tetragonal ordered CdS$_{0.4}$Se$_{0.4}$Te$_{0.2}$ (I-4m2); Stillinger-Weber (force field); wavenumber of the lowest-lying optical phonon at the Brillouin zone centre (negative if imaginary): 53.21 cm-1
L-Mg$_{2}$NF, +2% biaxial strain parallel to (110); DFT-PBEsol; wavenumber of the lowest-lying optical phonon at the Brillouin zone centre (negative if imaginary): 115.5 cm-1; lattice thermal conductivity at 300 K, averaged over x, y and z: 12.41 W m⁻¹ K⁻¹; κ$_{lat}$ ⊥ c at 300 K: 13.98 W m⁻¹ K⁻¹; phonon thermal conductivity along the c-axis at 300 K: 9.269 W m⁻¹ K⁻¹; isotopically pure lattice thermal conductivity κ$_{pure}$ at 300 K, averaged over x, y and z: 12.60 W m⁻¹ K⁻¹
monoclinic BaCaB$_{2}$O$_{5}$ (C2); DFT-PBEsol; wavenumber of the lowest-lying optical phonon at the Brillouin zone centre (negative if imaginary): -34.97 cm-1; mean clamped-ion dielectric constant: 3.102; long-wavelength index of refraction (isotropic average): 1.761
orthorhombic AgAl$_{7}$ (Pmmm); PET-OMAD-S (machine-learned potential); wavenumber of the lowest-lying optical phonon at the Brillouin zone centre (negative if imaginary): 72.51 cm-1
cubic KNbF$_{6}$ (Fm-3m); DFT-PBEsol; wavenumber of the lowest-lying optical phonon at the Brillouin zone centre (negative if imaginary): 20.80 cm-1
Si3GeTe4I4 (P1), -0.75% biaxial strain in the (010) plane; PET-OMat-S+D3(BJ) (machine-learned potential); wavenumber of the lowest-lying optical phonon at the Brillouin zone centre (negative if imaginary): 33.52 cm-1
monoclinic AuInTe$_{4}$ (C2/m); DFT-r2SCAN; wavenumber of the lowest-lying optical phonon at the Brillouin zone centre (negative if imaginary): -31.78 cm-1
Ti2Ru3Al (P4/mmm), +3.6% biaxial strain in the (001) plane; DFT-PBEsol; wavenumber of the lowest-lying optical phonon at the Brillouin zone centre (negative if imaginary): 102.3 cm-1